Calculated properties

* nitratine (sodium nitrate), neutral Vac_N, calculated in a cell of 30 atoms: RPBE net μ_spin per cell 1 Bohr magnetons, maximum local spin moment 0.369 Bohr magnetons
* In4PAs3 (R3m, no. 160), neutral Vac_In (site 3 of 4), calculated in a cell of 32 atoms: DFT (r2SCAN) calculated widest gap in the density of states around EF 0.349 eV, calculated energy of the lowest unoccupied state relative to the highest occupied state 0.000 eV